Q: What does PBEsol give for a neutral aluminum vacancy defect (next to 6 Al and 6 Ti) in Al$_2$C$_3$Mo$_2$Ti$_3$ [R3m] (40-atom supercell)?
A: The electronic density of states near the Fermi level (within about 0.4 eV) is 0.538 states/eV per atom.

Task: estimate the PBEsol result for a neutral Sr vacancy in Sr2CaPt4Ga3 [P-4m2] (30-atom cell).
Answer: electronic density of states near the Fermi level (within about 0.4 eV) 0.447 states/eV per atom

Q: What does r2SCAN give for a neutral rhodium vacancy defect (11-fold site) in As$_4$Rh$_6$Sc [P$\bar{6}$m2] (33-atom supercell)?
A: The electronic density of states near the Fermi level (within about 0.4 eV) is 0.494 states/eV per atom.

Q: What does r2SCAN+D3(BJ) give for antimony replacing sulfur (site 6 of 6) in S$_3$SeTaW [Pm] (substituted fraction x = 1/12) (remark: doubtful: the cells may differ in a second way, such as a distortion that only some of them made, so their differences needn't come from the stated change)?
A: The electronic density of states near the Fermi level (within about 0.4 eV) is 0.419 states/eV per atom.

Q: What does r2SCAN+D3(BJ)-ATM give for Sc2PBi [R-3m]?
A: The electronic density of states near the Fermi level (within about 0.4 eV) is 0.331 states/eV per atom.

Task: estimate the PBEsol result for a neutral oxygen vacancy defect in Ba$_3$MgO [Pm$\bar{3}$m] (40-atom supercell).
Answer: electronic density of states near the Fermi level (within about 0.4 eV) 1.040 states/eV per atom

Q: What does r2SCAN+D3(BJ)-ATM+SOC give for molybdenum replacing niobium (site 3 of 7) in Al$_4$C$_4$Nb$_7$Ti [P3m1] (doped with 14.3% molybdenum)?
A: The electronic density of states near the Fermi level (within about 0.4 eV) is 0.369 states/eV per atom.

Task: estimate the PBEsol+U result for gadolinium replacing yttrium in ThSi2-type yttrium disilicide [I4$_1$/amd] (substituted fraction x = 1/10).
Answer: electronic density of states near the Fermi level (within about 0.4 eV) 0.434 states/eV per atom, spin polarization near E$_F$ 0.15 %, net magnetic moment of the simulation cell (spin only) 7.097 μ_B and highest spin magnetic moment among all atomic sites 6.914 μ_B

Q: What does PBEsol give for neutral tantalum on the molybdenum site (site 1 of 4) in Mo$_{15}$Ta [Pm$\bar{3}$m] (32-atom supercell)?
A: The electronic density of states near the Fermi level (within about 0.4 eV) is 0.567 states/eV per atom.

Task: estimate the optB86b-vdW result for bromine replacing sulfur in S$_2$SeY$_4$ [R$\bar{3}$m] (substituted fraction x = 1/8).
Answer: electronic density of states near the Fermi level (within about 0.4 eV) 0.627 states/eV per atom

Q: What does PBEsol give for CuMn2Sn2 [Pmma]?
A: The electronic density of states near the Fermi level (within about 0.4 eV) is 0.614 states/eV per atom, the spin polarization near E$_F$ is -5.09 %, the G$_{VRH}$ is 50.91 GPa, the VRH-averaged elastic modulus E is 133.1 GPa, the highest spin magnetic moment among all atomic sites is 2.452 μ_B and the Poisson's ratio from the Hill-averaged bulk and shear moduli is 0.307.

Q: What does WC give for bismuth replacing antimony (next to 1 Al and 3 In) in AlIn$_3$PSb$_3$ [R3m] (doped with 8.33% bismuth)?
A: The electronic density of states near the Fermi level (within about 0.4 eV) is 0.071 states/eV per atom.

Q: What does HSE12s give for aluminum replacing silicon in Mn5Si3-type Si$_3$Y$_5$ (substituted fraction x = 1/12)?
A: The electronic density of states near the Fermi level (within about 0.4 eV) is 0.480 states/eV per atom.

Q: What does PBEsol give for Cu$_3$Sn [P6$_3$/mmc]?
A: The electronic density of states near the Fermi level (within about 0.4 eV) is 0.284 states/eV per atom.

Q: What does r2SCAN give for gallium replacing indium in Ag$_5$In [R32] (substituted fraction x = 1/4)?
A: The electronic density of states near the Fermi level (within about 0.4 eV) is 0.253 states/eV per atom.

Q: What does HSE06 give for platinum replacing nickel in GaNi$_2$Y$_2$ [Immm] (substituted fraction x = 1/12)?
A: The electronic density of states near the Fermi level (within about 0.4 eV) is 0.506 states/eV per atom.